transition-state theory on rev-vdW-DF2//r2SCAN+rVV10 gives the reaction Hf(NMe2)4 → Hf(NMe2)3* + NMe2* (opening one of the surface's Si-N bonds; Hf(NMe2)4 = tetrakis(dimethylamido)hafnium) on amorphous Si3N4 with 4.3 F and 4.3 NH per nm² (1.16 nm² cell, gas at 10 Pa) (remark: this method missed its lab check on sticking probabilities; crowded by its periodic images; its edge-sharing tetrahedra may be unusually reactive; one patch of a glass that a learned potential made; the product can fall back, so it assumes a further step that takes 1 s; the saddle may be that of another motion; the slab has a lower form) a log10 of the net rate per site in s⁻¹, ignoring competing reactions (150 °C) of -3.7, a log10 of the net rate per site in s⁻¹, ignoring competing reactions (250 °C) of -6.3, a log10 of the net rate per site in s⁻¹, ignoring competing reactions (350 °C) of -8.0 and a log10 of the net rate per site in s⁻¹, ignoring competing reactions (450 °C) of -9.2.

transition-state theory on optB88-vdW//r2SCAN+rVV10 gives the reaction MoO2Cl2 → MoO2Cl2* (in which the surface's O-Si bond parts) at a full inhibitor layer of butanethiol (bound by BuSH → C4H9S* + H*; 0.7 per nm²) on dried a-SiO2 with strained, exposed Si sites and 1.4 free OH/nm² (1.45 nm² cell, gas at 10 Pa) (remark: not checked against measurements; an unconfirmed saddle; one patch of a glass that a learned potential made; the product can fall back, so it assumes a further step that takes 1 s; the slab has a lower form; with estimated vibrations) a log10 of the net rate per site in s⁻¹, ignoring competing reactions (250 °C) of -0.6, a log10 of the net rate per site in s⁻¹, ignoring competing reactions (400 °C) of -3.6 and a log10 of the net rate per site in s⁻¹, ignoring competing reactions (550 °C) of -5.5.